First-principles data

Task: estimate the HSE06 at r²SCAN's lattice result for H in an interstitial position neighboring a lattice vacancy (H_i–V_Si) in diamond cubic silicon (charge 0, Cs symmetry, local vibrational mode: the 2nd highest of 3, a bend or wag of H across its bond to Si).
Answer: harmonic wavenumber for a supercell of 64 lattice sites with single-k-point sampling 613 cm⁻¹

Task: estimate the r²SCAN+rVV10 result for the reaction Si-N + H2S → Si-SH + H-N of one molecule with one Si-N bond in Si44N62H26 supercell representing amorphous SiN:H with 20 at% H (at the bond with the lowest transition state found) (remark: barely checked against measurements; the glass is a bond-switching model; probably about 0.2 eV too low, to judge by coupled cluster on molecules).
Answer: ΔE‡ relative to the molecule's lowest minimum beside the bond 0.18 eV

Q: What does HSE06 hybrid DFT give for interstitial Ge in anatase TiO2 (I41/amd) (in the lowest form on its migration path) (remark: not checked against measurements)?
A: The lowest eigenvalue of the elastic dipole tensor in charge state +4, with the Fermi level at the VBM (positive for lattice expansion) is 17.9 eV, the middle eigenvalue of the elastic dipole tensor, charge state +4, E_F at the valence band maximum (positive for lattice expansion) is 23.7 eV and the elastic dipole tensor, max. principal value (q = +4, E_F at VBM, > 0 for expansion) is 26.8 eV.

Q: What does DFT (PBEsol) give for a single C adatom on Ir(111) (remark: not checked against measurements)?
A: The E_ad, free-atom reference (negative for exothermic adsorption) is -7.794 eV.

Q: What does r²SCAN+rVV10 give for (benzene)(1,3-cyclohexadiene)ruthenium adsorbed on bare β-Mo2N(001) (coverage 0.69 per nm², intact) (remark: partly dissociated, with a bond stretched by over 18%; the surface is metastable, as it has a lower form)?
A: The surface deformation energy is 1.05 eV, the adsorbate deformation energy is 5.67 eV, the interaction energy of the deformed adsorbate and surface is -9.78 eV and the ΔE_c,nl on adsorption (nonlocal dispersion term) is -1.19 eV.

Task: estimate the r2SCAN meta-GGA result for an O atom (neighbours Zn at 2.02 Å (which has 4 O), Zn at 2.03 Å (4 O), In at 2.21 Å (6 O), In at 2.31 Å (5 O); 3.19 Å from the defect) at an O vacancy (charge +1; the missing O was bonded to 2 In and 2 Zn; nearest metals In at 2.0 Å, Zn at 2.0 Å, In at 2.5 Å, Zn at 2.7 Å and Zn at 3.1 Å) in amorphous InGaZnO_x (In/Ga/Zn molar ratio 5/1/6) (remark: a learned potential made the glass; it may ionize in a larger cell; this form is never the stable one in HSE06).
Answer: s contribution to the local spin moment in the PAW sphere 0.006 electrons and p-electron spin moment of the atom within its PAW sphere 0.030 electrons

Q: What does rev-vdW-DF2 give for one boron atom incorporated on the rhodium sublattice of RhAl at 4.3 Å below the Al/Rh-terminated (110) face (remark: this method missed its lab check on pure metals)?
A: The energy change on replacing one rhodium atom with boron drawn from gaseous BH3 less 3/2 H2, the removed atom going to solid rhodium is 3.40 eV.

Q: What does DFT (PBEsol) give for Ge on Si's site next to a vacancy of Si in fluorite-type CoSi2 (Fm-3m) (in the lowest form on its migration path) (remark: a rival form or path lies close; not checked against measurements)?
A: The relaxation volume is -2.1 Å^3.